{"formula": "α-cristobalite SiO2(101) with 4.9 single silanols per nm²", "case": "band of the bend of OH bonded to Hf and Si (mixed with the bend of OH bonded to Si; motion of the slab's own bonds; the higher in wavenumber of 2 such; 2 modes per cell) at the reacting site before the step Hf-O-H* + HfCl4 → Hf-O-HfCl3* + HCl (earlier: HfCl4 binds at O-H and loses Cl as HCl, then H2O replaces the grafted group's Cl with OH, releasing HCl (three times)), 1.6 nm² cell", "xc": "r2SCAN+rVV10", "remark": "not checked against measurements", "out-of-plane IR intensity per cell [km/mol]": 16}
{"formula": "NH2/H-terminated Si(100)-(2×1) (one of each per dimer, all NH2 on the same side of the dimer row)", "case": "band of the Si-H stretch of SiH bonded to three Si (one mode per cell) at the reacting site before the step N-H* + SiMe3(NMe2) → N-SiMe3* + HNMe2, in-plane cell area of 1.2 nm²", "xc": "r2SCAN+rVV10", "remark": "not checked against measurements; this method's intensities are noisy on Si and Ge, and weak ones by twofold or more", "out-of-plane IR intensity per cell [km/mol]": 23}
{"formula": "β-Si3N4(0001) covered with NH2 (6.0 nm⁻²) and NH (6.0 nm⁻²)", "case": "band of the scissor of NH2 bonded to two Si (one mode per cell) at the reacting site after the step N-H* + MoF6 → N-MoF5* + HF, in-plane cell area of 1.5 nm²", "xc": "r2SCAN+rVV10", "remark": "not checked against measurements; the product may have lower forms", "out-of-plane IR intensity per cell [km/mol]": 21}
{"formula": "hydroxylated α-Al2O3(0001) (15.3 bridging OH/nm²)", "case": "band of the Al-O stretch of OH bonded to two Al (mixed with the motion of the slab's own bonds; 3 modes per cell) at the reacting site after the step O-H* + HfI4 → O-HfI3* + HI, in-plane cell area of 1.4 nm²", "xc": "PBEsol", "remark": "not checked against measurements; the product may have lower forms; less sure, as it couples to atoms that were held", "out-of-plane IR intensity per cell [km/mol]": 21}
{"formula": "hydroxylated m-HfO2(-111) (2.3 terminal OH and 2.3 μ-OH per nm²)", "case": "band of the umbrella of CH3 bonded to Si (2 modes per cell) at the reacting site after the step O-H* + SiMe2(NMe2)2 → O-SiMe2(NMe2)* + HNMe2, in-plane cell area of 1.3 nm²", "xc": "PBEsol", "remark": "not checked against measurements; the product may have lower forms", "out-of-plane IR intensity per cell [km/mol]": 34}
{"formula": "H/Ge(001)-(2×1) (fully covered apart from the reacting sites)", "case": "band of the antisymmetric Si-H stretch of SiH3 bonded to Ge (4 modes per cell) at the reacting site after the step Si2H6(g) → SiH3* + SiH3* (at the two atoms of one dimer (bare Ge and bare Ge)), in-plane cell area of 2.6 nm²", "xc": "PBEsol", "remark": "not checked against measurements; the product may have lower forms", "out-of-plane IR intensity per cell [km/mol]": 12}
{"formula": "fluorinated monoclinic ZrO2(-111), with 18.0 F per nm²", "case": "band of the Zr-F stretch of F bonded to Zr (6 modes per cell), in-plane cell area of 1.3 nm²", "xc": "r2SCAN+rVV10", "remark": "not checked against measurements", "out-of-plane IR intensity per cell [km/mol]": 320}
{"formula": "Si0.25Ge0.75(001)(2×1) with chemisorbed H on all spectator sites", "case": "band of the Si-Si stretch of SiH3 bonded to Si (mixed with the motion of the slab's own bonds; 2 modes per cell) at the reacting site after the step Si2H6(g) → SiH3* + SiH3* (at the two atoms of one dimer (bare Si and bare Si)), in-plane cell area of 2.5 nm²", "xc": "PBEsol", "remark": "not checked against measurements; the product may have lower forms", "out-of-plane IR intensity per cell [km/mol]": 0.0}
{"formula": "4H-SiC(11-20) with adsorbed H covering the rest of the surface", "case": "band of the antisymmetric deformation of SiH3 bonded to C (the lower in wavenumber of 2 such; one mode per cell) at the reacting site after the step SiH4(g) → SiH3* + H* (at two bonded surface atoms (bare Si and bare C)), in-plane cell area of 1.1 nm²", "xc": "PBEsol", "remark": "not checked against measurements; the product may have lower forms; rough, from few k-points", "total in-plane IR intensity per cell (both components added) [km/mol]": 34}
{"formula": "hydroxylated MgO(111), with 13.1 bridging OH per nm²", "case": "band of the antisymmetric Mo-O stretch of O bonded to Mo (one mode per cell) at the reacting site after the step O-H* + MoO2Cl2 → O-MoO2Cl* + HCl, 0.9 nm² cell", "xc": "r2SCAN+rVV10", "remark": "not checked against measurements; the product may have lower forms", "out-of-plane IR intensity per cell [km/mol]": 0.0}
{"formula": "InP(100)-(2×2), ending in P dimers with one H each", "case": "band of the bend of PH bonded to two In and P (the higher in wavenumber of 2 such; 4 modes per cell), in-plane cell area of 1.4 nm²", "xc": "r2SCAN+rVV10", "remark": "not checked against measurements", "out-of-plane IR intensity per cell [km/mol]": 0.5}
{"formula": "AlN(0001), with OH on three in four of the top Al atoms and H2O on the rest", "case": "band of the O-H stretch of hydrogen-bonded OH bonded to Al (one mode per cell), 1.0 nm² cell", "xc": "PBEsol", "remark": "not checked against measurements; the slab has an unscreened polarization field", "out-of-plane IR intensity per cell [km/mol]": 6.2}